r2SCAN predicts that YRhCu [P-6m2] has a zz component of the Y electric-field-gradient tensor in its principal axis system of -3.76 ×10²¹ V/m², an asymmetry parameter of the electric field gradient at Y of 0.00, a zz component of the Rh electric-field-gradient tensor in its principal axis system of 1.89 ×10²¹ V/m², an asymmetry parameter of the electric field gradient at Rh of 0.00, a zz component of the Cu electric-field-gradient tensor in its principal axis system of 4.61 ×10²¹ V/m² and an asymmetry parameter of the electric field gradient at Cu of 0.00. r2SCAN predicts that OsCd2H6 [Fm-3m] has an effective mass of electrons of 0.59 m_e. r2SCAN predicts that Zr4BiSbAs2 [P-6m2] has a mean atomic volume of 23 Å3/atom. r2SCAN gives Y3Ni8Ga [R3m] a DOS at the Fermi level of 0.77 per eV per atom. r2SCAN gives Zn7Ga4Al [P-3m1] a zz component of the Al electric-field-gradient tensor in its principal axis system of -0.45 ×10²¹ V/m², an asymmetry parameter of the electric field gradient at Al of 0.00, a size of the Al NMR quadrupolar coupling CQ of 1.60 MHz and a maximum aluminum nuclear quadrupole resonance (NQR) frequency of 0.479 MHz. r2SCAN+rVV10 predicts that Bi5Al3Cl12 [R-3c] has a minimum aluminum–chlorine bond distance d_min of 2.14 Å and a Bi–Bi nearest-neighbor distance of 3.02 Å. r2SCAN predicts that YbNi2Ge2 [I4/mmm] has a real part of the dielectric constant at a wavelength of 633 nm of -2.9 and an imaginary part of the relative permittivity at 633 nm of 9.5. r2SCAN predicts that Zr5Ru4Al [P4/mmm] has a DOS at the Fermi level of 0.46 per eV per atom.